Calculated properties

Within LAK on r2SCAN geometries, an O atom (bonded to 2 In, 1 Ga and 1 Zn; 2.82 Å from the defect) at an O vacancy holding one H (charge -1; as H on metal; the missing O was bonded to 1 In, 1 Ga and 2 Zn; nearest metals In at 1.4 Å, In at 2.1 Å, In at 2.1 Å, Zn at 3.0 Å and Ga at 3.4 Å) in amorphous In-Ga-Zn oxide (In:Ga:Zn = 4:2:3) (remark: such values missed their lab check; a learned potential made the glass; metals trap two of the electrons, and in HSE06 such forms are almost never as stable as charge +1) is found to have a ¹⁷O quadrupolar coupling constant C_Q of -2.22 MHz.
An O atom (bonded to 2 Ga and 1 Zn at 1.84 to 1.98 Å) in amorphous InGaZnO4 (cooled at 3 K/ps) (defect-free, quenched sample 3) was studied in r2SCAN with semicore states (remark: such values missed their lab check; a learned potential made the glass), where its ¹⁷O quadrupolar coupling constant C_Q equals 4.71 MHz.
Within LAK on r2SCAN geometries, an O atom (bonded to 3 In and 1 Zn; 2.82 Å from the defect) at an O vacancy (charge 0; the missing O was bonded to 3 In and 1 Zn; nearest metals In at 1.8 Å, Zn at 1.8 Å, In at 2.2 Å, In at 2.9 Å and Zn at 3.7 Å) in amorphous indium gallium zinc oxide with an atomic ratio of In:Ga:Zn = 1:1:2 (remark: such values missed their lab check; a learned potential made the glass) is found to have a ¹⁷O quadrupolar coupling constant C_Q of 3.41 MHz.
An O atom (bonded to 3 In; 3.18 Å from the defect) at interstitial H (charge -1; as H on metal; nearest metals Ga at 1.9 Å, In at 2.0 Å, Zn at 2.5 Å, In at 3.0 Å and In at 3.1 Å) in amorphous indium gallium zinc oxide with an atomic ratio of In:Ga:Zn = 2:1:1 was studied in HSE06 on r2SCAN geometries (remark: such values missed their lab check; a learned potential made the glass; usually not the lowest form at this charge), where its ¹⁷O quadrupolar coupling constant C_Q equals 4.52 MHz.